Task: estimate the RPBE on rescaled rev-vdW-DF2 geometries result for Cl in place of one Si atom 2.5 Å below the Si-terminated tetragonal MoSi2(112) surface (remark: the same calculation in rev-vdW-DF2 missed its lab check on pure metals; metastable, as a structure with a displaced host atom lies lower).
Answer: substitution energy (Cl taken from gaseous HCl minus ½ H2, Si returned to solid Si) 4.18 eV and segregation energy (from the like site 4.4 Å deep, negative if this site is favored) -0.15 eV